{"formula": "clean Ru(0001) vs. amorphous SiO2 with 4.1 OH/nm²", "case": "initial uptake of (ethylcyclopentadienyl)(pyrrolyl)ruthenium with no inhibitor, at 10 Pa precursor", "xc": "transition-state theory on r2SCAN+rVV10 (no better than guessing on published processes)", "remark": "this method missed its lab check on sticking probabilities; first steps on ideal surfaces, not a film's selectivity; one patch of a glass that a learned potential made; the limits are for a further step that takes 1 s or no time; the slab has a lower form; this approach missed its lab check on selectivity; uptake on Ru(0001) may be too high; uptake on SiO2 is rough", "lower bound on log10(r_uptake on Ru(0001) / r_uptake on SiO2) at 150 °C": 0.0, "upper bound on log10 of the uptake-rate ratio, Ru(0001) to SiO2, at 150 °C": 7.1}